First-principles data

compound & space group & theory & result \\
\hline
orthorhombic Ag2CaGa & Pnma & r2SCAN & Ag 4d orbital occupancy per atom 9.8; normalized first moment of the occupied Ag 4d projected density of states about EF -5.22 eV; Ga 4s orbital occupancy per atom 1.5; normalized first moment of the occupied Ga 4s projected density of states about EF -6.60 eV; Ga 4p orbital occupancy per atom 3.1; normalized first moment of the occupied Ga 4p projected density of states about EF -2.44 eV \\
tetragonal Pt2RhZn5 & I4/mmm & r2SCAN & Rh 4d orbital occupancy per atom 8.9; normalized first moment of the occupied Rh 4d projected density of states about EF -2.31 eV; Pt 5d orbital occupancy per atom 9.3; normalized first moment of the occupied Pt 5d projected density of states about EF -3.48 eV; Zn 3d orbital occupancy per atom 10; normalized first moment of the occupied Zn 3d projected density of states about EF -7.52 eV \\
rhombohedral B2EuGeO6 & R-3 & r2SCAN & Eu 5d orbital occupancy per atom 0.7; VBM-referenced center of mass of the occupied Eu 5d partial DOS -7.17 eV; Eu 4f orbital occupancy per atom 7.0; VBM-referenced center of mass of the occupied Eu 4f partial DOS -0.08 eV; Ge 4s orbital occupancy per atom 0.6; VBM-referenced center of mass of the occupied Ge 4s partial DOS -13.01 eV \\
La2IrO5 & I4/m & r2SCAN & O 2p orbital occupancy per atom 4.8; VBM-referenced center of mass of the occupied O 2p partial DOS -3.11 eV \\
LaYSn & I4/mmm & r2SCAN & Sn 5s orbital occupancy per atom 1.4; normalized first moment of the occupied Sn 5s projected density of states about EF -7.16 eV; Sn 5p orbital occupancy per atom 3.2; normalized first moment of the occupied Sn 5p projected density of states about EF -1.77 eV \\
monoclinic Cl5CoCu2 & Cm & r2SCAN+U+rVV10 & Cu 3d orbital occupancy per atom 9.6; normalized first moment of the occupied Cu 3d projected density of states about EF -1.77 eV; Co 3d orbital occupancy per atom 7.2; normalized first moment of the occupied Co 3d projected density of states about EF -4.12 eV; Cl 3p orbital occupancy per atom 5.6; normalized first moment of the occupied Cl 3p projected density of states about EF -3.61 eV \\
Sr4MgRh & C2/c & r2SCAN & Rh 4d orbital occupancy per atom 9.0; normalized first moment of the occupied Rh 4d projected density of states about EF -1.73 eV \\
FrMnCmSe3 & Cmcm & r2SCAN+rVV10 & Mn 3d orbital occupancy per atom 5.4; VBM-referenced center of mass of the occupied Mn 3d partial DOS -2.53 eV; occupation number n_6d per Cm atom 2.0; occupation number n_5f per Cm atom 7.2; occupied Cm 5f band center relative to the VBM -2.56 eV; Se 4p orbital occupancy per atom 4.8 \\
monoclinic Ir2NbRh6 & C2/m & r2SCAN & Nb 4d orbital occupancy per atom 4.1; normalized first moment of the occupied Nb 4d projected density of states about EF -3.28 eV; Rh 4d orbital occupancy per atom 8.2; normalized first moment of the occupied Rh 4d projected density of states about EF -3.06 eV; Ir 5d orbital occupancy per atom 7.8; normalized first moment of the occupied Ir 5d projected density of states about EF -3.45 eV \\
orthorhombic Ge3Ni5Sr & Cmcm & r2SCAN & Ni 3d orbital occupancy per atom 8.9; normalized first moment of the occupied Ni 3d projected density of states about EF -2.02 eV; Ge 4s orbital occupancy per atom 1.5; normalized first moment of the occupied Ge 4s projected density of states about EF -9.31 eV; Ge 4p orbital occupancy per atom 3.3; normalized first moment of the occupied Ge 4p projected density of states about EF -3.66 eV \\
orthorhombic B2MoTi & Amm2 & r2SCAN & Ti 3d orbital occupancy per atom 2.8; normalized first moment of the occupied Ti 3d projected density of states about EF -2.59 eV; Mo 4d orbital occupancy per atom 5.2; normalized first moment of the occupied Mo 4d projected density of states about EF -3.18 eV; B 2p orbital occupancy per atom 2.5; normalized first moment of the occupied B 2p projected density of states about EF -4.49 eV \\
tetragonal AlCoV2 & I4/mmm & r2SCAN & V 3d orbital occupancy per atom 4.0; normalized first moment of the occupied V 3d projected density of states about EF -1.64 eV; Co 3d orbital occupancy per atom 7.9; normalized first moment of the occupied Co 3d projected density of states about EF -2.22 eV; Al 3p orbital occupancy per atom 2.6; normalized first moment of the occupied Al 3p projected density of states about EF -3.17 eV \\
monoclinic mercurous tungstate & C2/c & r2SCAN & Hg 5d orbital occupancy per atom 9.9; VBM-referenced center of mass of the occupied Hg 5d partial DOS -5.47 eV; W 5d orbital occupancy per atom 3.1; VBM-referenced center of mass of the occupied W 5d partial DOS -4.56 eV; O 2p orbital occupancy per atom 4.9; VBM-referenced center of mass of the occupied O 2p partial DOS -3.10 eV \\
trigonal As2BaPt2Sr & P-3m1 & r2SCAN+rVV10 & As 4p orbital occupancy per atom 4.1; normalized first moment of the occupied As 4p projected density of states about EF -3.04 eV \\
orthorhombic BiSe3Sr & P2_12_12_1 & r2SCAN+rVV10 & Bi 6s orbital occupancy per atom 1.9; VBM-referenced center of mass of the occupied Bi 6s partial DOS -10.47 eV; Bi 6p orbital occupancy per atom 2.3; Se 4p orbital occupancy per atom 4.8; VBM-referenced center of mass of the occupied Se 4p partial DOS -2.15 eV \\
SrCa2Ag3 & P4/mmm & r2SCAN & Ag 4d orbital occupancy per atom 9.9; normalized first moment of the occupied Ag 4d projected density of states about EF -5.02 eV \\